At the HSE06 level, rhombohedral Sr3Cr2O8 (R-3m) (structure optimized with r2SCAN+U) (remark: on the structure from r²SCAN+U) shows a high-frequency relative permittivity of 3.68.
According to HSE06+D3, double perovskite Cs2NaBiCl6 has a calculated direct band gap of 4.89 eV.